Simulation summary

K₄AuCuAsP (space group Cm, no. 8), at a pressure of 1 GPa by HSE12 => calculated energy band gap 1.94 eV